Calculated properties

1. orthorhombic platinum silicide (Pnma, no. 62), free-standing (010) nanofilm (thickness 1.45 nm), 8-layer slab: r2SCAN optimized spacing between layers 1 and 2, counted from the top surface 1.684 angstrom, optimized spacing between layers 2 and 3, counted from the top surface 1.815 angstrom, optimized spacing between layers 3 and 4, counted from the top surface 1.800 angstrom
2. short-circuited Ni(111)/wurtzite Al0.75Y0.25N(0001)/Ni(111) capacitor, 8-cation-plane film with zigzag chains of the minority cation, fcc Ni strained to the film lattice, abrupt single-domain model, at the interface P points to: r2SCAN+rVV10 (remark: not checked against measurements) number of contacts from film N to electrode Ni, normalized by interface area 2.7 per nm², length of the shortest contact between nitrogen in the film and nickel in the electrode 2.15 angstrom, mean separation of film N and electrode Ni atoms in contact across the interface 2.15 angstrom, number of contacts from film Al to electrode Ni, normalized by interface area 18.8 per nm², length of the shortest contact between aluminum in the film and nickel in the electrode 2.40 angstrom, mean separation of film Al and electrode Ni atoms in contact across the interface 2.60 angstrom
3. non-crystalline MgAl2O4, reaction Al-O + HF → Al-F + H-O of one molecule with one Al-O bond, single site picked for low TS energy, d(Al–O) = 1.76 Å, attacked Al coordination 4 O, leaving O coordination 2 Al + 1 Mg, angles to the bond at that O = 109°, 151°: rev-vdW-DF2 on r2SCAN+rVV10 geometries (remark: the same calculation in r2SCAN+rVV10 missed its lab check on reaction energies; a learned potential made the glass; other bonds change too; the search is unsure in glasses with a metal; the attacked bond doesn't fully break) reaction energy relative to the gas-phase molecule and the pristine glass (negative = exothermic) -0.63 eV
4. amorphous SiOCN with 11% H (modelled as Si40O40N18C10H14), reaction Si-O + HBr → Si-Br + H-O of one molecule with one Si-O bond, at one 1.63 Å bond picked for a low transition state, with the attacked Si bonded to 4 O, and the leaving O to 2 Si at an angle of 144° to the bond: r2SCAN+rVV10 (remark: the glass is a bond-switching model) ZPE correction to the energy of the unreacted molecule next to the bond (relative to the free gas and bare glass) 0.04 eV, ZPE correction to ΔE_rxn (relative to the separated gas molecule and glass) 0.14 eV